DFT results

monoclinic Nb2Ti3C5(100) [C2/m], film thickness 13.3 Å by r²SCAN+SOC => density of states within about 0.2 eV of the Fermi level 0.299 states/eV per atom
HfTaC2 [P4/nmm] by r²SCAN+SOC => density of states within about 0.2 eV of the Fermi level 0.255 states/eV per atom